Computed values

harmonic transition-state theory on optB88-vdW//rev-vdW-DF2 gives Rh(cyclo-CCHCHCHCH)(C₂H₄)₂* → Rh(C₂H₄)₂* + cyclo-CCHCHCHCH* on Rh(111) (remark: the same calculation in rev-vdW-DF2 missed its lab check on barriers; the saddle has no imaginary mode on a rigid slab) a log10 kf(200 °C) in s⁻¹ of 7.9, a log10 kf(300 °C) in s⁻¹ of 8.8, a log10 kf(400 °C) in s⁻¹ of 9.4 and a lg(k_rev/s⁻¹) at 300 °C, site-normalised, unit coverages of 12.2.

harmonic transition-state theory on r2SCAN+rVV10//rev-vdW-DF2 predicts that CH₃C(O)CC(CH₃)O* → CH₃C(C)O* + CH₃CO* on Ir(111) (remark: the same calculation in rev-vdW-DF2 missed its lab check on barriers) has a log10 kf(200 °C) in s⁻¹ of 4.9, a log10 kf(300 °C) in s⁻¹ of 6.2, a log10 kf(400 °C) in s⁻¹ of 7.1 and a lg(k_rev/s⁻¹) at 300 °C, site-normalised, unit coverages of 2.5.

harmonic transition-state theory on r2SCAN+rVV10//rev-vdW-DF2 gives the surface reaction SiF₃(a) → SiF₂(a) + F(a) on the Si termination of hexagonal MoSi₂(10-11) (remark: the same calculation in rev-vdW-DF2 missed its lab check on barriers) a log10 kf(200 °C) in s⁻¹ of 11.9, a log10 kf(300 °C) in s⁻¹ of 12.0, a log10 kf(400 °C) in s⁻¹ of 12.0 and a lg(k_rev/s⁻¹) at 300 °C, site-normalised, unit coverages of 11.7.

harmonic transition-state theory on r2SCAN+rVV10//rev-vdW-DF2 predicts that the reaction Ru(cyclo[CH2CHCHCHCHCH])(PhEt)* → Ru(PhEt)* + cyclo[CH2CHCHCHCHCH]* on Ru(0001) (PhEt: ethylbenzene) (remark: the same calculation in rev-vdW-DF2 missed its lab check on barriers; the saddle has no imaginary mode on a rigid slab; the barrier may be far too high, as the path may not begin at the reactant's lowest pose; DFT didn't follow the whole path) has a log10 kf(200 °C) in s⁻¹ of 0.2, a log10 kf(300 °C) in s⁻¹ of 2.4, a log10 kf(400 °C) in s⁻¹ of 4.0 and a lg(k_rev/s⁻¹) at 300 °C, site-normalised, unit coverages of -4.0.

harmonic transition-state theory on optB88-vdW//rev-vdW-DF2 gives the reaction MoCp(CO)2* → Mo(CO)2* + (Cp)* on Mo(111) (remark: the same calculation in rev-vdW-DF2 missed its lab check on barriers; DFT didn't follow the whole path) a log10 kf(200 °C) in s⁻¹ of 0.6, a log10 kf(300 °C) in s⁻¹ of 2.9, a log10 kf(400 °C) in s⁻¹ of 4.6 and a lg(k_rev/s⁻¹) at 300 °C, site-normalised, unit coverages of 1.6.

harmonic transition-state theory on optB88-vdW//rev-vdW-DF2 gives the C₂H₂* → CHC* + H* step on the Al-terminated γ-TiAl(110) slab (remark: the same calculation in rev-vdW-DF2 missed its lab check on barriers) a log10 kf(200 °C) in s⁻¹ of 8.7, a log10 kf(300 °C) in s⁻¹ of 9.5, a log10 kf(400 °C) in s⁻¹ of 10.1, a lg(k_rev/s⁻¹) at 300 °C, site-normalised, unit coverages of 5.8 and a log10 of the reaction probability per gas-surface collision at 300 °C of 0.0.